NO on Mo(111) was studied in detailed balance with unit sticking on r2SCAN+rVV10//rev-vdW-DF2 (remark: the same calculation in rev-vdW-DF2 missed its lab check on binding energies), where its log10 of the desorption rate constant in s⁻¹ (200 °C) equals -21.1, its log10 of the desorption rate constant in s⁻¹ (300 °C) equals -14.5 and its log10 of the desorption rate constant in s⁻¹ (400 °C) equals -9.8.